Simulation summary

[PBEsol on HSE06 geometries] AlN, substitutional Ge on the Al site paired with substitutional S on the N site, charge -1, spin 1/2, about Cs symmetry, nucleus: N with 4 Al at 1.86 to 1.92 Å, 3.11 Å from the atom with the most spin, mean of 2 alike: isotropic ¹⁴N hyperfine coupling a = 8.93 MHz, axial ¹⁴N hyperfine coupling b (A∥ = a + 2b) = 0.72 MHz, quadrupole coupling eQVzz/h of ¹⁴N = 0.24 MHz, net spin on the atom (in its Voronoi cell) = 0.021 electrons
[PBEsol on HSE06 geometries] GaN, substitutional Cd on the Ga site paired with substitutional Fe on the Ga site, charge 0, spin 2, about C1 symmetry, nucleus: N with 3 Ga at 1.95 to 1.97 Å and 1 Fe at 1.96 Å, 1.96 Å from the atom with the most spin: isotropic ¹⁴N hyperfine coupling a = 6.39 MHz, axial ¹⁴N hyperfine coupling b (A∥ = a + 2b) = 1.34 MHz, quadrupole coupling eQVzz/h of ¹⁴N = -0.73 MHz, net spin on the atom (in its Voronoi cell) = 0.197 electrons
[PBEsol on HSE06 geometries] BN in #216, substitutional Si on the B site paired with substitutional Si on the B site, charge +1, spin 1/2, about C2v symmetry, nucleus: N with 2 B at 1.52 Å and 2 Si at 1.71 Å, 1.71 Å from the atom with the most spin: isotropic ¹⁴N hyperfine coupling a = 33.5 MHz, axial ¹⁴N hyperfine coupling b (A∥ = a + 2b) = 3.63 MHz, quadrupole coupling eQVzz/h of ¹⁴N = -1.01 MHz, net spin on the atom (in its Voronoi cell) = 0.078 electrons